r2SCAN run on Al2GaN3(1 0 0) surface in No. 36 finished: surface formation energy = 2.2 J/m²
r2SCAN run on Hf5Ge3B in No. 193 finished: magnetization M = 0.0 μB/atom
r2SCAN run on AlHgMgCuTe4(1 0 0) surface in No. 82 finished: surface formation energy = 0.5 J/m²
r2SCAN run on RuZr3Ba24O31S in No. 99 finished: atomic volume = 21 A^3/atom
HSE06 run on Hf2CeON3 in No. 62 finished: calculated Eg^dir = 1.32 eV, calculated band gap in the presence of spin-orbit coupling = 1.27 eV
r2SCAN+rVV10 run on Li2RbTe in No. 160 finished: elastic shear modulus = 11 GPa, tensile modulus = 26 GPa
r2SCAN+rVV10 run on La2SbTe in P4/mmm finished: surface energy γ of the lowest-energy face in its most stable termination = 0.56 J/m², Φ (lowest-energy face, lowest-energy termination) = 2.73 eV
r2SCAN run on ZnRe6Mo2W3Hf6 in No. 166 finished: K0 = 238 GPa